Crystal, Symmetry, Case, Functional, Remark, Result
FeF4, P21/c, at 300 K, r2SCAN+U+rVV10, -, phonon frequency at 50% of cumulative κ_lat (grain size 100 nm) 73 1/cm; phonon frequency at 90% of cumulative κ_lat (grain size 100 nm) 383 1/cm
half-Heusler ScPdBi, -, conduction electrons, r2SCAN + spin-orbit coupling, "The undoped crystal's own electrons and holes change the coefficient by 10 μV/K or more up to 10¹⁹ per cm³ at 300 K, up to 10²⁰ at 600 K and up to 10²⁰ at 900 K, and the second set's often at heavier doping and lower temperature too. Those values, of which some even have their sign reversed, hang on the gap, and on giving electrons and holes the same relaxation time. HSE06 gives these bands a gap of 0.24 eV", largest ratio of power factor to scattering time at 300 K 21 ×10¹⁰ W/(m K² s); largest ratio of power factor to scattering time at 600 K 54 ×10¹⁰ W/(m K² s); largest ratio of power factor to scattering time at 900 K 87 ×10¹⁰ W/(m K² s)